Simulation summary

crystal & space group & theory & result \\
\hline
tetragonal CaGaN & No. 129 & r2SCAN & phonon-limited resistivity at 300 K along the most conductive direction (r2SCAN) 9.95 micro-ohm cm; ρ$_{max}$/ρ$_{min}$ over crystal directions in r2SCAN 8.94; electrical resistivity due to phonon scattering at 77 K, calculated with Ziman's formula and the r2SCAN functional 2.32 micro-ohm cm; phonon-limited temperature coefficient of resistivity α (300 K) 0.377 % per K; electron transport lifetime τ$_{tr}$ at 300 K (Drude model, r2SCAN) 19.4 fs; Drude plasma frequency calculated with r2SCAN 4.22 eV \\
La3As2Te & P-3m1 & r2SCAN & phonon-limited resistivity at 300 K along the most conductive direction (r2SCAN) 20.73 micro-ohm cm; ρ$_{max}$/ρ$_{min}$ over crystal directions in r2SCAN 2.51; electrical resistivity due to phonon scattering at 77 K, calculated with Ziman's formula and the r2SCAN functional 4.50 micro-ohm cm; phonon-limited (1/ρ)(dρ/dT) at T = 300 K from r2SCAN 0.35 % per K; electron transport lifetime τ$_{tr}$ at 300 K (Drude model, r2SCAN) 21.0 fs; Drude plasma frequency calculated with r2SCAN 3.00 eV \\
tetragonal Sc$_2$MgRu & No. 123 & r2SCAN & phonon-limited resistivity at 300 K along the most conductive direction (r2SCAN) 8.73 micro-ohm cm; ρ$_{max}$/ρ$_{min}$ over crystal directions in r2SCAN 2.7; ρ$_{ph}$(77 K) from Ziman's resistivity formula 1.92 micro-ohm cm; phonon-limited (1/ρ)(dρ/dT) at T = 300 K from r2SCAN 0.376 % per K; electron transport lifetime τ$_{tr}$ at 300 K (Drude model, r2SCAN) 26.6 fs; Drude plasma frequency calculated with r2SCAN 3.50 eV \\
tetragonal NbMo$_2$ & No. 139 & r2SCAN & phonon-limited resistivity at 300 K along the most conductive direction (r2SCAN) 4.26 micro-ohm cm; ρ$_{max}$/ρ$_{min}$ over crystal directions in r2SCAN 1.21; electrical resistivity due to phonon scattering at 77 K, calculated with Ziman's formula and the r2SCAN functional 0.48 micro-ohm cm; phonon-limited (1/ρ)(dρ/dT) at T = 300 K from r2SCAN 0.383 % per K; electron transport lifetime τ$_{tr}$ at 300 K (Drude model, r2SCAN) 20.4 fs; Drude plasma frequency calculated with r2SCAN 7.27 eV \\